1. EuInI3 (No. 63): r²SCAN+rVV10 electron density of states mass 0.33 m_e, effective density of conduction states at 300 K 4.9e+18 per cm³, distance to the next conduction band of its spin 0.26 eV, distance to the conduction bottom of the other spin 0.25 eV, hole mass 33 m_e, hole density of states mass 22 m_e
2. CsLuTe2 (No. 194): r²SCAN+rVV10 electron density of states mass 1.1 m_e, effective density of conduction states at 300 K 2.9e+19 per cm³, distance to the next conduction band 0.21 eV, hole mass 0.61 m_e, hole density of states mass 2.3 m_e, effective density of valence states at 300 K 8.7e+19 per cm³
3. C11H16O5 (No. 2): r²SCAN+rVV10 electron density of states mass 4.0 m_e, effective density of conduction states at 300 K 2e+20 per cm³, distance to the next conduction band 0.43 eV, hole mass 13 m_e, hole density of states mass 9.1 m_e, effective density of valence states at 300 K 6.9e+20 per cm³
4. C12H8N4S4Zn (C2/c): r²SCAN+rVV10 electron density of states mass 9.9 m_e, effective density of conduction states at 300 K 7.8e+20 per cm³, distance to the next conduction band 0.00 eV, hole mass 18 m_e, hole density of states mass 15 m_e, effective density of valence states at 300 K 1.4e+21 per cm³
5. BiCdSe2I (No. 12): r²SCAN+rVV10 electron density of states mass 0.59 m_e, effective density of conduction states at 300 K 1.1e+19 per cm³, distance to the next conduction band 0.40 eV, hole mass 0.94 m_e, hole density of states mass 1.1 m_e, effective density of valence states at 300 K 3.1e+19 per cm³
6. Tl3SrNi2F9 (No. 164): r²SCAN+U electron density of states mass 1.2 m_e, effective density of conduction states at 300 K 3.5e+19 per cm³, distance to the next conduction band of its spin 0.61 eV, hole mass 4.6 m_e, hole density of states mass 11 m_e, effective density of valence states at 300 K 9.1e+20 per cm³
7. CsCaBr3 (No. 140): r²SCAN+rVV10 electron density of states mass 0.50 m_e, effective density of conduction states at 300 K 8.8e+18 per cm³, distance to the next conduction band 0.00 eV, hole mass 2.0 m_e, hole density of states mass 6.6 m_e, effective density of valence states at 300 K 4.3e+20 per cm³
8. CaSn2Te3 (No. 71): r²SCAN+rVV10 electron density of states mass 0.79 m_e, effective density of conduction states at 300 K 1.8e+19 per cm³, distance to the next conduction band 0.14 eV, hole mass 0.14 m_e, hole density of states mass 0.27 m_e, effective density of valence states at 300 K 3.5e+18 per cm³
9. LiTiF4 (No. 65): r²SCAN+U electron density of states mass 34 m_e, effective density of conduction states at 300 K 4.9e+21 per cm³, distance to the next conduction band of its spin 0.11 eV, hole mass 24 m_e, hole density of states mass 33 m_e, effective density of valence states at 300 K 4.7e+21 per cm³
10. MgVP2O7 (No. 2): r²SCAN+U electron density of states mass 0.61 m_e, effective density of conduction states at 300 K 1.2e+19 per cm³, distance to the next conduction band of its spin 0.27 eV, hole density of states mass 23 m_e, effective density of valence states at 300 K 2.9e+21 per cm³, distance to the next valence band of its spin 0.02 eV
11. C8H7NO2 (No. 4): r²SCAN+rVV10 electron density of states mass 12 m_e, effective density of conduction states at 300 K 1e+21 per cm³, distance to the next conduction band 0.00 eV, hole mass 5.0 m_e, hole density of states mass 4.6 m_e, effective density of valence states at 300 K 2.5e+20 per cm³
12. AgIn2AsTe2 (No. 119): r²SCAN+rVV10 electron density of states mass 0.029 m_e, effective density of conduction states at 300 K 1.2e+17 per cm³, distance to the next conduction band 1.45 eV, hole mass 0.43 m_e, hole density of states mass 1.1 m_e, effective density of valence states at 300 K 2.9e+19 per cm³
13. C10H6N4O4 (No. 14): r²SCAN+rVV10 electron density of states mass 5.9 m_e, effective density of conduction states at 300 K 3.6e+20 per cm³, distance to the next conduction band 0.00 eV, hole mass 5.5 m_e, hole density of states mass 8.8 m_e, effective density of valence states at 300 K 6.5e+20 per cm³
14. Cu2CdGeTe2S2 (Fmm2): r2SCAN electron density of states mass 0.22 m_e, effective density of conduction states at 300 K 2.6e+18 per cm³, distance to the next conduction band 1.44 eV, hole mass 0.52 m_e, hole density of states mass 1.1 m_e, effective density of valence states at 300 K 2.9e+19 per cm³
15. Nd3DyS6 (No. 148): r²SCAN+rVV10 electron density of states mass 4.8 m_e, effective density of conduction states at 300 K 2.6e+20 per cm³, distance to the next conduction band 0.00 eV, hole mass 1.5 m_e, hole density of states mass 2.4 m_e, effective density of valence states at 300 K 9.6e+19 per cm³
16. InIrSe3 (No. 12): r2SCAN electron density of states mass 0.49 m_e, effective density of conduction states at 300 K 8.6e+18 per cm³, distance to the next conduction band 0.83 eV, hole mass 1.5 m_e, hole density of states mass 1.7 m_e, effective density of valence states at 300 K 5.6e+19 per cm³
17. C16H18ClNO2S (No. 2): r²SCAN+rVV10 electron density of states mass 7.9 m_e, effective density of conduction states at 300 K 5.6e+20 per cm³, distance to the next conduction band 0.00 eV, hole mass 6.1 m_e, hole density of states mass 5.1 m_e, effective density of valence states at 300 K 2.9e+20 per cm³
18. Ca3Ga2P4 (No. 15): r2SCAN electron density of states mass 1.1 m_e, effective density of conduction states at 300 K 2.7e+19 per cm³, distance to the next conduction band 0.01 eV, hole mass 0.38 m_e, hole density of states mass 0.40 m_e, effective density of valence states at 300 K 6.3e+18 per cm³
19. La4Ti3O12 (P-1): r2SCAN electron density of states mass 2.0 m_e, effective density of conduction states at 300 K 6.9e+19 per cm³, distance to the next conduction band 0.58 eV, hole mass 3.8 m_e, hole density of states mass 6.2 m_e, effective density of valence states at 300 K 3.9e+20 per cm³
20. Y2FeCrO6 (P21/c): r²SCAN+U electron density of states mass 3.8 m_e, effective density of conduction states at 300 K 1.9e+20 per cm³, distance to the next conduction band of its spin 0.00 eV, distance to the conduction bottom of the other spin 1.74 eV, hole mass 3.9 m_e, hole density of states mass 4.5 m_e
21. KTlNiCl6 (No. 163): r²SCAN+U+rVV10 electron density of states mass 1.1 m_e, effective density of conduction states at 300 K 3.1e+19 per cm³, distance to the next conduction band of its spin 0.00 eV, distance to the conduction bottom of the other spin 0.04 eV, hole mass 7.9 m_e, hole density of states mass 8.8 m_e
22. Sr2PAt (No. 166): r²SCAN+rVV10 electron density of states mass 1.1 m_e, effective density of conduction states at 300 K 2.9e+19 per cm³, distance to the next conduction band 1.17 eV, hole mass 2.9 m_e, hole density of states mass 4.9 m_e, effective density of valence states at 300 K 2.7e+20 per cm³
23. LaPaV2O8 (I-4): r2SCAN electron density of states mass 3.9 m_e, effective density of conduction states at 300 K 1.9e+20 per cm³, distance to the next conduction band of its spin 0.08 eV, distance to the conduction bottom of the other spin 0.08 eV, hole mass 5.1 m_e, hole density of states mass 7.4 m_e
24. CaGe(BO3)2 (No. 15): r2SCAN electron density of states mass 0.70 m_e, effective density of conduction states at 300 K 1.5e+19 per cm³, distance to the next conduction band 0.36 eV, hole mass 4.4 m_e, hole density of states mass 9.3 m_e, effective density of valence states at 300 K 7.1e+20 per cm³
25. RaPdF4 (No. 36): r2SCAN electron density of states mass 9.4 m_e, effective density of conduction states at 300 K 7.3e+20 per cm³, distance to the next conduction band of its spin 0.00 eV, hole mass 8.8 m_e, hole density of states mass 13 m_e, effective density of valence states at 300 K 1.1e+21 per cm³
26. K3Y3TiS8 (R-3m): r²SCAN+rVV10 electron density of states mass 2.0 m_e, effective density of conduction states at 300 K 6.9e+19 per cm³, distance to the next conduction band 0.05 eV, hole mass 0.85 m_e, hole density of states mass 2.0 m_e, effective density of valence states at 300 K 6.9e+19 per cm³
27. Ba3Bi2TeO9 (No. 165): r2SCAN electron density of states mass 0.65 m_e, effective density of conduction states at 300 K 1.3e+19 per cm³, distance to the next conduction band 0.00 eV, hole mass 1.3 m_e, hole density of states mass 4.7 m_e, effective density of valence states at 300 K 2.6e+20 per cm³
28. SrAu2SiTe4 (No. 23): r²SCAN+rVV10 electron density of states mass 0.34 m_e, effective density of conduction states at 300 K 5e+18 per cm³, distance to the next conduction band 1.61 eV, hole mass 0.38 m_e, hole density of states mass 0.70 m_e, effective density of valence states at 300 K 1.5e+19 per cm³
29. K3P6N11 (No. 213): r2SCAN electron density of states mass 0.66 m_e, effective density of conduction states at 300 K 1.4e+19 per cm³, distance to the next conduction band 0.50 eV, hole mass 2.0 m_e, hole density of states mass 1.8 m_e, effective density of valence states at 300 K 6e+19 per cm³
30. Tl3La3NpS8 (No. 166): r²SCAN+rVV10 electron density of states mass 8.1 m_e, effective density of conduction states at 300 K 5.8e+20 per cm³, distance to the next conduction band of its spin 0.00 eV, hole mass 0.88 m_e, hole density of states mass 1.6 m_e, effective density of valence states at 300 K 4.9e+19 per cm³
31. Rb2K2PuO6 (C2/m): r2SCAN electron density of states mass 48 m_e, effective density of conduction states at 300 K 8.2e+21 per cm³, distance to the next conduction band 1.09 eV, hole mass 8.3 m_e, hole density of states mass 13 m_e, effective density of valence states at 300 K 1.2e+21 per cm³
32. LiNd2FeO6 (No. 148): r²SCAN+U electron density of states mass 3.3 m_e, effective density of conduction states at 300 K 1.5e+20 per cm³, distance to the next conduction band of its spin 0.16 eV, hole mass 1.8 m_e, hole density of states mass 2.4 m_e, effective density of valence states at 300 K 9.5e+19 per cm³